Calculated properties

harmonic transition-state theory on optB88-vdW//rev-vdW-DF2 gives the CHCHCHCH(C)O + O → CHCCHCH(C)O + OH reaction with all species adsorbed on Mo(111) (remark: the same calculation in rev-vdW-DF2 missed its lab check on barriers) a log10 of the forward rate constant in s⁻¹ (200 °C, per site at unit coverages) of -4.2, a log10 of the forward rate constant in s⁻¹ (300 °C, per site at unit coverages) of -1.1, a log10 of the forward rate constant in s⁻¹ (400 °C, per site at unit coverages) of 1.0 and a log10 of the backward rate constant in s⁻¹ (300 °C, per site at unit coverages) of 4.2.

BEEF-vdW on rescaled rev-vdW-DF2 geometries gives Sn in place of one Ni atom 0.5 Å below the Ni/Si-terminated NiSi(111) surface (axes b < a < c) (remark: the same calculation in rev-vdW-DF2 missed its lab check on pure metals; a host atom moved far off its site; reference state: metastable, as a structure with a displaced host atom lies over 1 eV lower) a segregation energy (from the like site 4.0 Å deep, negative if this site is favored) of -3.14 eV.

r2SCAN gives N on O's site in amorphous In-Ga oxide (In:Ga = 3:1) (at an O site originally bonded to Ga at 1.81 Å, Ga at 1.99 Å, In at 2.10 Å) (remark: a learned potential made the glass; not checked against measurements, and a related check on crystals missed; a single hole may be bound too weakly; one site in one model; includes a lasting rearrangement of the glass) a transition level below conduction band (0/-1) of 0.36 eV and a transition level above valence band (0/-1) of 0.95 eV.

PW6B95-D3(BJ)//ωB97X-D3(BJ) gives the reactant complex of the gas-phase oxidative addition WCp2 + Si2H6 → W(SiH3)2Cp2 (spin triplet) (remark: not checked against measurements; strong spin-orbit coupling is left out) an enthalpy at 298 K relative to the separated reactants of -16.3 kJ/mol.

HSE06 (relaxed in HSE06) gives Cl_O in a-InGaZnO4 (cooling rate 270 K/ps) (O site, d(O–Ga) = 1.82, 1.84 Å and d(O–In) = 2.31 Å in the pristine structure, E_F = E_CBM, chemical potentials from ½Cl2 and ½O2) (remark: a learned potential made the glass; not checked against measurements; one site in one model; may include the glass's own relaxation; includes a lasting rearrangement of the glass) a formation energy (charge -1) of 2.99 eV.

HSE06-D3(BJ)//r²SCAN+rVV10 gives the reaction MoOCl4 → MoOCl3* + Cl* on Cu2O(100) with 5.6×10¹⁴ cm⁻² bridging OH (copper native oxide model) (supercell area of 1.43 nm²) (remark: r2SCAN+rVV10 missed its lab check on barriers; a spin crossing wasn't calculated; its electronic state is in doubt) a transition-state energy (relative to the separated reactants) of -2.15 eV.

r²SCAN+rVV10 predicts that HfCl4 adsorbed on a full inhibitor layer of acetic acid (bound by AcOH → C2H3O2* + ½ H2; 7.2 per nm²), less one molecule per cell, on Pt(111) (clean surface) (supercell area of 1.67 nm²) has a shortest distance from the molecule's Cl to the surface's Pt of 2.47 Å, a shortest distance from the molecule's Hf to an inhibitor's O of 2.08 Å, a height of the precursor's Hf above the undisturbed layer's top heavy atom of 0.1 Å and a net Bader charge of the adsorbed molecule of 0.01 e.

HSE06 predicts that a V_{O}-Zr_{Si} pair in α-quartz SiO2 [P3221, trigonal] (charge -1, spin 1/2, about C1 symmetry, nucleus: Si with 3 O at 1.68 Å, 2.66 Å from the atom with the most spin) (remark: the isotropic part lacks core polarization) has a principal ²⁹Si hyperfine value (smallest in size) of 66.1 MHz, a principal ²⁹Si hyperfine value (middle in size) of 81.2 MHz and a principal ²⁹Si hyperfine value (largest in size) of 89.7 MHz.

transition-state theory with Eckart tunneling on r²SCAN-D4//ωB97X-D3(BJ) gives the abstraction reaction MoO2I2 + H → MoO2I + HI in the gas phase (remark: not checked against measurements; in ωB97M-V at 300 °C it's limited by collisions, so only an upper bound; part of the path wasn't followed, so the barrier may be higher; a far lower saddle may exist; overstated, as the saddle lies below the reactants) a log10 of the rate constant in cm³ molecule⁻¹ s⁻¹ (100 °C, high-pressure limit) of -8.7, a log10 of the rate constant in cm³ molecule⁻¹ s⁻¹ (200 °C, high-pressure limit) of -8.6, a log10 of the rate constant in cm³ molecule⁻¹ s⁻¹ (300 °C, high-pressure limit) of -8.6 and a log10 of the rate constant in cm³ molecule⁻¹ s⁻¹ (400 °C, high-pressure limit) of -8.5.

r2SCAN predicts that Cr migration by the vacancy mechanism in Rh [Fm-3m] (path: the lowest for long-range travel, on Rh's site, paired with a vacancy of Rh) (remark: the same calculation in PBEsol missed its lab check) has a migration volume (positive if pressure raises the barrier) of 2.1 Å³, a slope of the migration barrier with tensile biaxial strain in the (111) plane (minimum over orientations) of -80 meV/%, a slope of the migration barrier with tensile biaxial strain in the (111) plane (maximum over orientations) of -37 meV/%, a slope of the migration barrier with tensile strain under uniaxial stress along [100] (minimum over orientations) of -102 meV/% and a slope of the migration barrier with tensile strain under uniaxial stress along [100] (maximum over orientations) of 30 meV/%.

HSE06 (relaxed in HSE06) predicts that the O-site Cl dopant in amorphous InGaZnO (In/Ga/Zn = 4/2/3) (site-averaged, E_F at the CBM, relative to ½Cl2 and ½O2) (remark: a learned potential made the glass; not checked against measurements; some of its traps are shallow in r2SCAN, and may ionise in a larger cell) has a formation energy (charge -1) of 3.55 eV.

RPBE on rescaled r²SCAN geometries predicts that the V_Co–C complex in cubic Al1 Co1 [Pm-3m, cubic] (C coordinated by 1 Co and 4 Al) (remark: not checked against measurements; run without spin, though r2SCAN would give the crystal moments) has a binding energy of interstitial C to the vacancy (positive if they attract, without zero-point energy) of 0.26 eV and a binding energy of interstitial C to the vacancy (positive if they attract, with zero-point energy from r2SCAN) of 0.30 eV.

optB88-vdW//rev-vdW-DF2 gives the H* adlayer on Si-terminated ZrSi2(021) (cell axes c < a < b) (A = 0.92 nm²) (remark: not checked against measurements; the surface itself rearranges) a mean formation energy per adsorbate (10.9 per nm², against H2(g)) of -0.22 eV, a mean formation energy per adsorbate (15.3 per nm², against H2(g)) of -0.16 eV and a mean formation energy per adsorbate (22.9 per nm², against H2(g)) of -0.07 eV.

r²SCAN+rVV10 gives the reaction SnCl4(g) + H* → SnCl3* + HCl(g) (exchange with a surface group; the two bonds swap partners) at a surface Si atom on H-covered Si(001)-2×1 (2.36 nm² cell) (remark: not checked against measurements; other bonds change too) a reaction energy (from the separated reactants to the separated products) of -0.31 eV, a reaction energy (from the separated reactants to the adsorbed products, before desorption) of -0.58 eV and a desorption energy of the gaseous product of 0.27 eV.

harmonic transition-state theory on RPBE//rev-vdW-DF2 predicts that the reaction CH2C(CH)CH2* → CH2C(C)CH2* + H* on Ru(0001) has a log10 of the forward rate constant in s⁻¹ (200 °C) of 10.8, a log10 of the forward rate constant in s⁻¹ (300 °C) of 11.2, a log10 of the forward rate constant in s⁻¹ (400 °C) of 11.5 and a log10 of the backward rate constant in s⁻¹ (300 °C, per site at unit coverages) of 8.0.

CCSD(T)//ωB97X-D3(BJ) predicts that the gas-phase dissociative ionization e⁻ + NHBr2 → NHBr⁺ + Br + 2 e⁻ (remark: not checked against measurements; a ground state's spin is unsure) has a thermochemical threshold energy at 0 K of 11.83 eV.

r²SCAN+rVV10+SOC gives F on Se's site in free-standing monolayer PdSe2 (pentagonal) (remark: such values missed their lab check) a transition level above valence band (+1/0) of -0.51 eV, a transition level below conduction band (+1/0) of 2.12 eV, a transition level relative to the vacuum level (+1/0) of -6.12 eV, a transition level above valence band (0/-1) of 1.30 eV, a transition level below conduction band (0/-1) of 0.30 eV and a transition level relative to the vacuum level (0/-1) of -4.30 eV.

RPBE on r²SCAN geometries predicts that glide by [100] on the (001) slip plane of cubic Ni1 Si2 [Fm-3m, cubic] (slip between atomic layers 1.31 Å apart, 2% in-plane biaxial tension) (remark: not checked against measurements) has a unstable stacking fault energy (relaxed only along the normal) of 1368 mJ/m².

r²SCAN-D4//ωB97X-D3(BJ) predicts that the gas-phase ion-pair formation e⁻ + GeCl2I → GeClI⁺ + Cl⁻ + e⁻ (remark: not checked against measurements) has a thermochemical threshold energy at 0 K of 8.00 eV.

HSE06-D3(BJ)//r²SCAN+rVV10 gives the reaction Ga(acac)* + F* + Sn(acac)2(g) → Ga(acac)2* + SnF(acac)(g) at a top Ga atom (originally bonded to 3 F and 2 O) on fluorinated β-Ga2O3 (010) surface with an F coverage of 11.6 nm⁻² (cell area 1.37 nm²) (remark: not checked against measurements; a state may be metastable; the surface is metastable, as it has a lower form) a reaction energy of the ligand's uptake of -0.43 eV.

r²SCAN+rVV10 predicts that a shorted BaTiO3 FeCAP (P4mm phase, (001) orientation) with RuO2-terminated SrRuO3(001) on both sides (17 cation planes thick, ending in BaO, at -2% biaxial strain, cubic perovskite SrRuO3 strained to fit the film, abrupt single-domain model, at the interface that the polarization points toward) (remark: not checked against measurements) has an areal density of contacts from the film's Ba to the electrode's Ru of 26.5 per nm², a shortest length of contacts from the film's Ba to the electrode's Ru of 3.38 Å, a mean length of contacts from the film's Ba to the electrode's Ru of 3.38 Å, an areal density of contacts from the film's Ba to the electrode's Sr of 6.6 per nm², a shortest length of contacts from the film's Ba to the electrode's Sr of 3.99 Å and a mean length of contacts from the film's Ba to the electrode's Sr of 3.99 Å.

transition-state theory on optB88-vdW//r²SCAN+rVV10 predicts that the reaction Ru(PhEt)(Et-chd) → Ru(PhEt)* + Et-chd* (Ru(PhEt)(Et-chd) = (1-ethyl-1,4-cyclohexadiene)(ethylbenzene)ruthenium) at a full inhibitor layer of butanal (bound by butanal → C4H7O* + ½ H2; 5.6 per nm²), less one molecule per cell, on bare (100) face of TiN (10 Pa gas pressure, 1.78 nm² cell) (remark: not checked against measurements; a structure isn't fully relaxed; from a constrained structure, not a true saddle; the final products' energy is unknown; with estimated vibrations) has a log10 of the net rate per site in s⁻¹, ignoring competing reactions (150 °C) of -52.1, a log10 of the net rate per site in s⁻¹, ignoring competing reactions (250 °C) of -42.4 and a log10 of the net rate per site in s⁻¹, ignoring competing reactions (350 °C) of -35.8.

ωB97M-V/SMD//B3LYP-D4 predicts that F⁻-induced Si-O bond rupture with NH4⁺ present in the Si(OSiH3)2F-OSiH3 cluster model of SiO2 in aqueous media (associative reaction path, 1 M etchant as a preformed complex, 3 added explicit waters) (remark: this method missed its lab check; the change with temperature is unreliable) has a Gibbs energy barrier at 80 °C (largest rise from the reactants or any minimum reached first) of 84.8 kJ/mol and a log10 of the Eyring rate per bond in s⁻¹ (80 °C, 1 mol/L of preassociated etchant) of 0.3.

r2SCAN predicts that sulfur at the coincidence-lattice interface of iridium (111) with the nitrogen-terminated (111) face of TiN (1 solute per 1.02 nm², 16:13 surface unit cell match, twist angle 13.9°, TiN strain 0.8% and 0.8%) (remark: this method missed its lab check; an idealized interface, with no sites tried inside the TiN) has a Rice-Wang change in the work of separation per solute atom (negative if embrittling) (solute on the Ir fracture surface) of -2.41 eV and a change in the work of separation per area (solute on the Ir fracture surface) of -0.38 J/m².

B2GP-PLYP-D3(BJ)//ωB97X-D3(BJ) gives gaseous Cu(O2CH) (name: (formato)copper) (remark: not checked against measurements; the double hybrid and the other functionals disagree) a vertical ionization energy of 10.17 eV and an adiabatic ionization energy of 9.71 eV.

PBEsol gives polar orthorhombic (Pca21) HfO2 with Ce on 6.25% of the cation sites (clamped to the polar phase's (111) plane at +1% biaxial strain, in its own lowest orientation, one quasi-random Hf30Ce2O64 cell) (remark: not checked against measurements) a shortest edge of the pseudocubic cell of 5.070 Å, a middle edge of the pseudocubic cell of 5.089 Å and a longest edge of the pseudocubic cell of 5.268 Å.

rev-vdW-DF2//r²SCAN+rVV10 gives the reaction [C5H14NSi]* + Mo(NtBu)2(NMe2)2 → NMe2* + [C5H14NSi]Mo(NtBu)2(NMe2)* (Mo(NtBu)2(NMe2)2 = bis(tert-butylimido)bis(dimethylamido)molybdenum) at a full inhibitor layer of (dimethylamino)trimethylsilane (bound by SiMe3(NMe2) → SiC5H14N* + ½ H2; 2.0 per nm²) on bare W(110) (1.48 nm² cell) (remark: not checked against measurements; its electronic state is in doubt) an activation barrier (from the adsorbed state) of 2.34 eV.

HSE06+D3(BJ) gives V_S near the a-SiO2/1L-MoS2 interface (interface 2, 1.5 Å into the single-layer MoS2, bonded to 3 Mo) (remark: one site in one model; a nearby site is lower; the defect moves or rebonds away from this site; not converged with the cell's size; a broken-symmetry spin state; this method missed its lab check) a vertical level above valence band of monolayer MoS2 (charge 0 to -1) of 1.75 eV, a relaxation energy after the vertical transition (charge 0 to -1) of 0.46 eV, a vertical level above valence band of monolayer MoS2 (charge -1 to 0) of 1.17 eV, a relaxation energy after the vertical transition (charge -1 to 0) of 0.13 eV and a mass-weighted displacement ΔQ between the charge states (0/-1) of 17.7 amu^½ Å.

PBE0-D3(BJ) predicts that the gas-phase reaction In(iPr)3 → InH(iPr)2 + propene (remark: not checked against measurements) has an activation enthalpy at 298 K (one step) of 133.9 kJ/mol and an activation entropy at 298 K and 1 bar (one step) of -27 J/(mol K).

scalar-relativistic r²SCAN predicts that a two-atom system of uncharged C and Hg in free space (lowest unrestricted SCF solution located) has an expectation value of S² (1.8 Å apart) of 2.01 and an expectation value of S² (2 Å apart) of 2.02.

PBE0-D3(BJ) on r²SCAN+rVV10 geometries predicts that the reaction Sn-O + HF → Sn-F + H-O of one molecule with one Sn-O bond in glassy SnO2 (at a typical 2.25 Å bond making Sn–O–Sn angles of 106° and 118°, target Sn bonded to 6 O, leaving O to 3 Sn) (remark: a learned potential made the glass) has a calculated gap of the cell at Γ (before the molecule comes) of 3.08 eV.

RPBE gives sulfur grain boundary diffusion in fcc copper at the Σ9 (221)[1-10] symmetric tilt GB (remark: the same calculation in r2SCAN missed its lab check) an activation energy including any defect formation (along [1-10]) of 0.55 eV, an activation energy including any defect formation (along [11-4]) of 0.85 eV, an activation energy in the easiest direction minus the bulk's of -0.73 eV and an activation energy in the easiest direction minus the bulk's, plus the segregation energy of -1.34 eV.